Computed values

otherwise chlorine-covered, 2×1-reconstructed (001) surface of silicon, reaction GeH3SiH3(g) → GeH2SiH3* + H* (dissociative adsorption) at the two atoms of one dimer (bare Si and bare Si), A<sub>cell</sub> = 2.36 nm² by HSE06-D3(BJ)//r2SCAN+rVV10 with a ωB97M-V cluster correction (remark: r2SCAN+rVV10 missed its lab check on barriers) → E<sub>act</sub> (adsorbed reactants → TS) 0.37 eV, saddle-point energy relative to the reactant asymptote -0.48 eV, reverse activation barrier E<sub>a</sub>,r 2.22 eV
α-cristobalite SiO<sub>2</sub>(101) surface with 4.9 single silanol groups/nm², reaction O-Ti(C5Me5)(OMe)2* + H2O → O-Ti(C5Me5)(OH)(OMe)* + MeOH (co-reactant's ligand exchange; following O-H* + Ti(C5Me5)(OMe)3 → O-Ti(C5Me5)(OMe)2* + MeOH; the grafted Ti is bonded to one O of the surface), A<sub>cell</sub> = 1.63 nm² by r2SCAN+rVV10 (remark: this method missed its lab check on barriers) → E<sub>act</sub> (adsorbed reactants → TS) 0.70 eV, saddle-point energy relative to the reactant asymptote -0.06 eV, reverse barrier from the adsorbed products 0.06 eV, overall kinetic barrier (largest E<sub>later</sub> − E<sub>earlier</sub> over all pairs of states, counting desorption) 0.93 eV
β-Si<sub>3</sub>N<sub>4</sub>(0001) with NH<sub>2</sub> and NH coverages of 6.0 and 6.0 nm⁻², etch step (*N)2(*NH)SiF + HF(g) + H2O(g) → (*N)2SiF2···*NH2 + H2O(g) (HF adding across the Si-N back bond (to *NH), with H2O as the proton's relay; biaxially strained by +4%), A<sub>cell</sub> = 1.62 nm² by rev-vdW-DF2//r2SCAN+rVV10 (remark: r2SCAN+rVV10 missed its lab check on barriers; the saddle covers only part of the step) → E<sub>act</sub> (adsorbed reactants → TS) 1.26 eV, overall barrier height (greatest energy of any state above any preceding one, desorption steps included) 1.33 eV
clean (001) surface of germanium with 2×1 periodicity, reaction SiH3CH3(g) → SiH3* + CH3* (dissociative adsorption; the two halves go to neighbouring atoms of two dimers in one row) at whichever two nearby dimer atoms give the lowest path (bare Ge and bare Ge), in-plane supercell area 2.56 nm² by HSE06-D3(BJ)//r2SCAN+rVV10 (remark: r2SCAN+rVV10 missed its lab check on barriers; a lower path may exist) → barrier height referenced to the adsorbed state 1.41 eV, ΔE<sub>TS</sub> with reactants at infinite separation as reference 0.78 eV, reverse activation barrier E<sub>a</sub>(rev) 2.06 eV, energetic span δE, max(E<sub>j</sub> − E<sub>i</sub>) with state j after state i 1.41 eV